Computed values

compound, space group, functional, remark, result, experiment
ordered Pt2Ge0.5Si0.5, "P4/mmm, no. 123", PET-OMat-S (machine-learned potential), -, elastic constant C44 48.78 GPa; Poisson's ratio (Hill average) 0.360; longitudinal speed of sound in a polycrystal 4.161 km/s; transverse speed of sound in a polycrystal 1.947 km/s; elastic Debye temperature 256.7 K, -
ScRuZn2, "I4/mmm, no. 139", PET-OMAD-S (machine-learned potential), -, elastic constant C44 94.80 GPa; Poisson's ratio (Hill average) 0.327, -
RbK3Na2As2, "P3m1, no. 156", PET-OMat-S (machine-learned potential), -, elastic constant C44 8.75 GPa; Poisson's ratio (Hill average) 0.241; longitudinal speed of sound in a polycrystal 3.256 km/s; transverse speed of sound in a polycrystal 1.901 km/s; elastic Debye temperature 192.5 K, -
PdCuNiSn2, "P3m1, no. 156", SevenNet-0 (machine-learned potential), -, elastic constant C44 4.75 GPa; Poisson's ratio (Hill average) 0.467; longitudinal speed of sound in a polycrystal 3.748 km/s; transverse speed of sound in a polycrystal 0.931 km/s; elastic Debye temperature 121.3 K, -
MgZrN2, "R-3m, no. 166", DFT-PBEsol, -, elastic constant C44 98.58 GPa; highest zone-centre vibration of the computed cell 627.0 cm⁻¹; Poisson's ratio (Hill average) 0.217; longitudinal speed of sound in a polycrystal 8.311 km/s; transverse speed of sound in a polycrystal 4.996 km/s; elastic Debye temperature 732.9 K, -
Mn3Si, "Pm-3n, no. 223", DFT-r2SCAN, "doubtful: the run may have ended in a false, metastable or unconverged electronic or spin state", elastic constant C44 68.85 GPa; largest spin moment on one atom 1.784 μB, "Mn3Si (Heusler type, Fm-3m): ordered moment 0.2 μB (for Mn, Mn II site, approximate)"
Rh2Pd3, "I4/mmm, no. 139", PET-OMat-S (machine-learned potential), -, elastic constant C44 99.83 GPa; Poisson's ratio (Hill average) 0.329; longitudinal speed of sound in a polycrystal 4.896 km/s; transverse speed of sound in a polycrystal 2.473 km/s; elastic Debye temperature 336.4 K, -
KAg3HfSe4, "P-43m, no. 215", GAM, -, elastic constant C44 3.51 GPa; Poisson's ratio (Hill average) 0.387, -
KCuTe, "P-6m2, no. 187", PET-OMat-S (machine-learned potential), -, elastic constant C44 10.04 GPa; Poisson's ratio (Hill average) 0.241; longitudinal speed of sound in a polycrystal 3.465 km/s; transverse speed of sound in a polycrystal 2.024 km/s; elastic Debye temperature 215.9 K, -
CsMg4P3, P4/mmm, PET-OMat-S (machine-learned potential), -, elastic constant C44 8.48 GPa; Poisson's ratio (Hill average) 0.242; longitudinal speed of sound in a polycrystal 4.569 km/s; transverse speed of sound in a polycrystal 2.665 km/s; elastic Debye temperature 298.5 K, -
PtRhCu6, "P4/mmm, no. 123", MACE-MPA-0 (machine-learned potential), -, elastic constant C44 90.75 GPa; Poisson's ratio (Hill average) 0.333; longitudinal speed of sound in a polycrystal 4.487 km/s; transverse speed of sound in a polycrystal 2.244 km/s; elastic Debye temperature 320.1 K, -
TaNi4, I4/m, MACE-MPA-0 (machine-learned potential), -, elastic constant C44 117.5 GPa; Poisson's ratio (Hill average) 0.326; longitudinal speed of sound in a polycrystal 5.161 km/s; transverse speed of sound in a polycrystal 2.624 km/s; elastic Debye temperature 381.0 K, -